Computed values

2H-AlN, gold on the aluminum site, charge -2 by PBEsol (partly with r2SCAN force constants) + T-matrix (remark: not checked against measurements; the defect's scattering is probably a little low; a weak resonance can come from the cell's size; from a small supercell, whose images affect the defect strongly; rough, as an atom is too loosely held to be harmonic) → frequency of resonant phonon scattering 1.0 THz
indium zinc oxide (amorphous, 2 In per 1 Zn), O atom (bonded to 3 In and 1 Zn; 2.75 Å from the defect) at interstitial H (charge +1; as a hydroxyl; nearest metals Zn at 2.4 Å, In at 2.7 Å, In at 2.7 Å, Zn at 2.8 Å and In at 2.9 Å) by HSE06 on r2SCAN geometries (remark: such values missed their lab check; a learned potential made the glass; includes a lasting rearrangement of the glass; the sign means little, as η is near 1) → ¹⁷O quadrupole coupling C_Q (eQV_zz/h) 3.00 MHz
SiHBr3/HfSi(210) (Si termination, lattice parameters b < c < a) by RPBE//rev-vdW-DF2 (remark: the same calculation in rev-vdW-DF2 missed its lab check; some starts fell apart, so it may be short-lived) → adsorption energy (negative values indicate binding) -0.77 eV, formation energy relative to HBr(g), SiH4(g) and H2(g) -2.83 eV
dissociation of adsorbed Al(Me-amd)(C2H5)2 into adsorbed Al(C2H5)2 and adsorbed Me-amd on the Al/Co-terminated (110) surface of CoAl, Me-amd: N,N'-dimethylacetamidinate by harmonic transition-state theory on r2SCAN+rVV10//rev-vdW-DF2 (remark: the same calculation in rev-vdW-DF2 missed its lab check on barriers; the slab's lower magnetic state isn't used) → log₁₀ of the forward rate constant kf (s⁻¹) at 200 °C 11.6, log₁₀ of the forward rate constant kf (s⁻¹) at 300 °C 11.9, log₁₀ of the forward rate constant kf (s⁻¹) at 400 °C 12.1, log10 kb (s⁻¹ per site, unit coverages) at 300 °C 8.1, log10 of the reactive uptake coefficient per gas-surface collision at T = 300 °C 0.0
a free-standing (100) film of 12 cation layers cut from polar orthorhombic (Pca21) ZrO2, polar axis c, bare by r2SCAN+rVV10 (remark: not checked against measurements) → separation of cation layers 1 and 2 (layer 1 outermost, mean of the two faces) 2.669 Å, separation of cation layers 2 and 3 (layer 1 outermost, mean of the two faces) 2.655 Å, separation of cation layers 3 and 4 (layer 1 outermost, mean of the two faces) 2.643 Å, separation of cation layers 4 and 5 (layer 1 outermost, mean of the two faces) 2.639 Å, separation of cation layers 5 and 6 (layer 1 outermost, mean of the two faces) 2.636 Å, separation of cation layers 6 and 7 (layer 1 outermost, mean of the two faces) 2.637 Å
non-crystalline In–Ga–Zn oxide with [In]:[Ga]:[Zn] = 2:1:1, hydroxyl's O at interstitial H (charge +1) by HSE06 on r2SCAN geometries (remark: such values missed their lab check; a learned potential made the glass; some sites aren't minima in HSE06; some sites include a lasting rearrangement of the glass) → size of the quadrupole coupling C_Q of ¹⁷O (mean over the 4 sites where it's bonded to 1 In, 1 Ga and 1 Zn) 4.11 MHz
the gas-phase dissociation GeBrI2 → GeI2 + Br by B2GP-PLYP-D3(BJ)//ωB97X-D3(BJ) (remark: not checked against measurements) → D_0 1.68 eV
short-circuited Al(111)/wurtzite Al0.67Sc0.33N(0001)/Al(111) capacitor, 8 cation planes thick, ordered alloy with zigzag chains of the rarer cation, fcc Al strained to fit the film, abrupt single-domain model, with 1/3 O added for each outermost cation at its top interface, polarized away from the top interface by r2SCAN+rVV10 (remark: not checked against measurements; an electrode reconstructed) → polarisation perpendicular to the film for its central atomic structure at E = 0, relative to the h-BN-like layered phase 100.1 μC/cm², electric displacement field at the center of the film 97.5 μC/cm², mid-film strain along the film normal, referenced to bulk with identical in-plane lattice constants -0.6 %
α-quartz SiO2 in P3221, Cu on Si's site, charge +1, spin 2, about C2 symmetry, nucleus: O with 2 Si at 1.61 to 1.62 Å, 4.01 Å from the atom with the most spin, mean of 2 alike by DD-PBE0 on HSE06 geometries (remark: a lower, rearranged state exists) → ¹⁷O Fermi contact term -0.20 MHz, anisotropic ¹⁷O hyperfine coupling constant b (A∥ = a + 2b) -1.43 MHz, ¹⁷O quadrupolar coupling constant CQ -5.30 MHz, Voronoi atomic spin population ρ 0.027 electrons
β-Ga2O3 in C2/m, no. 12, oxygen divacancy, on the O site with 3 Ga neighbours at a mean 1.87 Å and the O site with 3 Ga neighbours at a mean 1.87 Å, net spin 1 μB at charge +1 and 0 μB at charge 0, in a metastable form at charge +1 by r²SCAN (remark: one charge is never the lowest (negative U); such energies were too low in their lab check) → vertical emission energy for radiative electron capture at charge state +1 0.67 eV, vertical photoionization energy for electron emission from charge state 0 2.87 eV
MoO2F2* dissociation to MoOF2* + O* at the (110) surface of molybdenum by rev-vdW-DF2 (remark: this method puts whole depositions too far uphill) → reaction energy with each species adsorbed separately -0.38 eV
amorphous form of InGaZnO4, Ga atom (bonded to 4 O; 2.96 Å from the defect) at an O vacancy (charge 0; the missing O was bonded to 1 In, 1 Ga and 1 Zn; nearest metals Zn at 1.6 Å, Ga at 1.9 Å, In at 1.9 Å, Ga at 2.6 Å and Ga at 3.0 Å) by LAK on r2SCAN geometries (remark: such values missed their lab check; a learned potential made the glass) → ⁷¹Ga quadrupole coupling constant (C_Q) -10.6 MHz
AlH3(N(CH3)3) adsorbed on Al/Ni-terminated NiAl(110) precovered with 1.2 acac per nm², 1.64 nm² cell, acac: acetylacetonate by optB88-vdW//rev-vdW-DF2 (remark: the same calculation in rev-vdW-DF2 missed its lab check on clean surfaces; the clean surface's cell may differ in width) → change in adsorption energy relative to the clean surface (positive = weaker binding) -0.02 eV
baddeleyite-type HfO2, barium on the hafnium site, net spin 1 μB at charge +1 and 0 μB at charge 0 by DD-r2SCAN → configuration coordinate displacement ΔQ for the +1/0 transition 2.98 amu^½ Å, largest atomic displacement between the +1 and 0 charge states 0.29 Å
ZrN in Fm-3m, no. 225, ruthenium diffusion via vacancies, on Zr's site, paired with a vacancy of Zr, rich limits set by the pure elements or spontaneous vacancies, ignoring other compounds by RPBE on r2SCAN geometries (remark: the same calculation in r2SCAN missed its lab check; a lower path may be missing; diffusion in real samples may be far faster) → Q with thermal equilibrium vacancies (Zr-rich limit) 4.29 eV, Q with thermal equilibrium vacancies (N-rich limit) 2.32 eV
(2×1)-reconstructed Si0.5Ge0.5(100) with each dimer atom capped by a single H, Si atom (in Cl2Si; bonded to 2 Cl, and to Si and Ge of the surface) of reacted SiCl2 (inserted into a surface Ge-Si bond), coverage 0.82 per nm² by r2SCAN ΔSCF on r2SCAN+rVV10 geometries (remark: its lab check passed, but had no case like this; one random arrangement of the alloy; other products may be lower) → Si 2p3/2 XPS peak position on a binding-energy scale zeroed at the adsorbate-free surface's vacuum level and calibrated with one measured line 105.91 eV, Si 2p3/2 binding energy shift relative to the substrate peak 1.95 eV, initial-state component of the Si 2p3/2 binding energy shift with respect to the substrate line 1.33 eV, final-state relaxation term in BE(Si 2p3/2) − BE(substrate Si 2p3/2) 0.62 eV
WCoB in Pnma, no. 62, r2SCAN structure, axes b < a < c by HSE → Sharvin conductance per unit area through the (111) plane 0.222 ×10¹⁵ S/m²
oxygen in-diffusion at the Al-terminated (001) surface of θ-CuAl2, the most weakly bound atom of an adsorbed layer of 5.5 O atoms/nm² (4 per cell), with the others left on the surface, from its most stable site on the surface to that up to 2.15 Å deep by r2SCAN+rVV10 on rescaled rev-vdW-DF2 geometries (remark: not checked against measurements) → overall energy barrier without zero-point correction 2.05 eV
CHNH2* ⟶ CNH2* + H* at the Al-terminated (110) facet of γ-phase TiAl by optB88-vdW//rev-vdW-DF2 (remark: the same calculation in rev-vdW-DF2 missed its lab check) → activation energy from the adsorbed reactant 0.36 eV
SrIrIn2 in Cmcm, no. 63, r2SCAN structure, axes a < c < b by HSE → ⟨vF⟩ 7.15 ×10⁵ m/s
SOCl2 adsorbed on Ru(0001), with a quarter layer of O in hcp hollows (2×2), coverage 0.99 per nm², intact by r2SCAN+rVV10 (remark: at best metastable, as a reacted form is lower in r2SCAN+rVV10) → E_def,surf 0.03 eV, deformation energy of the adsorbate 0.10 eV, interaction energy between the deformed adsorbate and the deformed surface -1.07 eV, nonlocal vdW term of the adsorption energy -0.41 eV, ZPE change on adsorption 0.01 eV, ω_max of the adsorbate (harmonic) 1047 cm-1
Y in place of Al at the 180° domain wall on (10-10) in wurtzite AlN, the zigzag inversion boundary IDB*, at -2% biaxial strain across the polar axis, charge 0, one defect per 92 Å² of wall, wall moving held flat by r2SCAN on r2SCAN+rVV10 geometries (remark: not checked against measurements) → energy barrier for the domain wall to step through the defect in the easier direction 4.095 eV, Ea for the wall step through the defect, harder direction 4.129 eV, ΔE_barrier for the DW to pass the defect, overall, easier direction 4.219 eV, overall barrier to wall passage through the defect, higher-barrier direction 4.269 eV, barrier to domain-wall motion in the defect-free reference, same wall area 3.798 eV
perovskite SrTiO3 supercell of 4 formula units with 2 Sr replaced by Gd and another 1 Sr removed, lowest arrangement found, stress-free, space group Pm, pseudocubic axes a ≤ b ≤ c by r2SCAN+rVV10 (remark: not checked against measurements; omits the quantum motion that keeps real SrTiO3 non-polar; includes local shifts around the defects) → average Ti polar off-centering along a 0.039 Å, polar displacement parallel to b averaged over titanium sites 0.133 Å, mean Ti polar displacement ⟨uc⟩ 0.000 Å
an O vacancy with added H near the interface of amorphous HfO2 on amorphous InGa3Zn2O8, 2.0 Å into the amorphous HfO2 from interface 1 by HISS (remark: one site in one model; not checked against measurements) → H binding energy at fixed charge state q = +1 (free-atom reference, positive = bound) 3.60 eV
gaseous InH(NEtMe)⁺, singlet, cation of: (ethylmethylamido)hydridoindium by ωB97X-D3(BJ) → indium–hydrogen distance (centre to ligand) 1.647 Å, In–N interatomic distance 1.926 Å, ∠H–In–N 178 °
near-interface Si dangling bond with three Si back-bonds at Si2N2O/Si(001), 1.0 Å into the Si from interface 2, total charge 0, reaction: Si-H → H in one of that atom's back bonds by r²SCAN (remark: one path at one site in one model; only H's modes are counted; the same calculation in HSE06 missed its lab check) → vibrational zero-point term in the forward activation barrier for ¹H -0.062 eV, ΔZPE of the forward barrier for D -0.044 eV, ΔE_ZPE,rev (H) -0.028 eV, ΔZPE‡_rev (D) -0.020 eV, zero-point energy correction to the reaction energy, with hydrogen -0.034 eV, zero-point energy contribution to ΔE of reaction, with deuterium -0.024 eV
gaseous HfCpF2⁻, singlet, anion of: (cyclopentadienyl)difluorohafnium by r2SCAN-D4//ωB97X-D3(BJ) → Eel(S = 1) − Eel(S = 0) 0.37 eV
4H-SiC in P63mc, no. 186, iron on the carbon site, on the 2a site with 4 Si neighbours at a mean 1.89 Å by r²SCAN → Fe local moment for q = +2 (PAW sphere) 1.93 μ_B, Fe local moment for q = +1 (PAW sphere) 1.19 μ_B
ABC-type thermal ALD of Rh on Rh(111) (A = Rh(Me-amd)(CO)2, B = HI, C = H2), doses: 10 Pa for 2 s then 100 Pa for 10 s then 100 Pa for 10 s, with 5 s purges, Me-amd: N,N'-dimethylacetamidinate by a mean-field microkinetic model on rev-vdW-DF2 (worse than guessing on published processes) (remark: this model missed its lab check; the model has no sink for the precursor's carbon, so any that stays limits growth; by-products leave only because the model's crowding weakens their binding; unlimited, CVD-like growth from an endless supply of gas, with solid C favoured) → net GPC (Rh, 300 °C) 3.6 atoms/nm², net GPC (Rh, 400 °C) 28 atoms/nm²
vapor-phase conversion of CoCl2 and SiH3 into CoCl and SiH3Cl by an abstraction mechanism by transition-state theory with Eckart tunneling on r2SCAN-D4//ωB97X-D3(BJ) (remark: not checked against measurements; in ωB97M-V at 300 °C it's limited by collisions, so only an upper bound; part of the path wasn't followed, so the barrier may be higher; overstated, as the saddle lies below the reactants) → log10 k_HPL at 100 °C (k in cm³/molecule/s) -9.4, log10 k_HPL at 200 °C (k in cm³/molecule/s) -9.3, log10 k_HPL at 300 °C (k in cm³/molecule/s) -9.3, log10 k_HPL at 400 °C (k in cm³/molecule/s) -9.2
bare C54-TiSi2(001), reaction [C5H4N]* + Hf(NMe2)4 → NMe2* + [C5H4N]Hf(NMe2)3* (Hf(NMe2)4 = tetrakis(dimethylamido)hafnium) at a full inhibitor layer of pyridine (bound by pyridine → C5H4N* + H*; 3.8 per nm²), 1.57 nm² cell, gas at 10 Pa by transition-state theory on rev-vdW-DF2//r2SCAN+rVV10 (remark: not checked against measurements; from a constrained structure, not a true saddle; the slab has a lower form; with estimated vibrations) → log k (base 10, k in s⁻¹) for the surface reaction from the adsorbed state at 250 °C -25.8
Si2N2O, N primary knock-on atom (PKA), sinoite structure, axes c < b < a, bonded to 3 Si, 200-atom cell at 0 K, kicked along [0.34 0.45 -1], 51° from pointing at a bonded neighbour, on a line that passes 1.3 Å from the Si atom 1.1 Å ahead by r2SCAN molecular dynamics → maximum kinetic energy of any atom other than the PKA at a recoil energy of 11.9 eV 0.6 eV, maximum kinetic energy of any atom other than the PKA at a recoil energy of 14.3 eV 0.8 eV, maximum kinetic energy of any atom other than the PKA at a recoil energy of 15.7 eV 0.8 eV, maximum kinetic energy of any atom other than the PKA at a recoil energy of 17.2 eV 0.7 eV